formula	space group	functional	V/N [Å³/atom]
Al3Ru	No. 59	r²SCAN	15.0